Simulation summary

DFT-PBEsol predicts that Ti2S (Pnnm) has a net magnetic moment of 0.00 μB per atom.

r2SCAN+rVV10 predicts that In4CdAs4Se (R3m) has a net magnetic moment of 0.00 μB per atom.